| formula | case | method | remark | work function [eV] |
|---|---|---|---|---|
| WReS4 | isolated sheet | DFT (PBEsol) | - | 4.35 |
| AgF | sheet, -2% biaxial strain in its plane | DFT-LDA | - | 8.23 |
| niobium(IV) sulfide | isolated sheet, uniaxial strain εyy = +2%, y in-plane and ⊥ shortest lattice vector | rVV10 | - | 5.48 |
| TaMoS2Se2 | sheet, +1% uniaxial strain along a shortest lattice vector | DFT-LDA | doubtful | 6.08 |
| MoTe2 | sheet | DFT-LDA | - | 4.83 |
| ZrSnSe4 | isolated sheet, under an in-plane biaxial strain of -0.5% | r2SCAN+rVV10 | - | 6.16 |
| Cd2SeTe | sheet | DFT-LDA | doubtful | 4.91 |
| titanous chloride | isolated sheet, uniaxial strain εxx = +2%, x ∥ shortest lattice vector | WC | - | 5.07 |
| TaSSe | sheet | r2SCAN+rVV10 | doubtful | 5.87 |
| Ge2S3Te | isolated sheet, under an in-plane biaxial strain of +1.6% | SCAN+rVV10 | - | 5.54 |
| H2CoO2 | isolated sheet, UUD spin structure | rev-vdW-DF2+SOC | - | 2.16 |
| HfZrS2Te2 | isolated sheet, uniaxial strain εyy = +0.5%, y in-plane and ⊥ shortest lattice vector | DFT-LDA | - | 5.28 |
| zirconium silicon telluride | isolated sheet, uniaxial strain εxx = +3%, x ∥ shortest lattice vector | LAK | doubtful | 4.83 |
| Nb2S3Te | isolated sheet | DFT-LDA | doubtful | 5.93 |
| WMo2ReS8 | sheet, +2% uniaxial strain along a shortest lattice vector | DFT-LDA | - | 4.40 |
| tantalum disulphide | isolated sheet, uniaxial strain εyy = +1.2%, y in-plane and ⊥ shortest lattice vector | r2SCAN meta-GGA | - | 6.07 |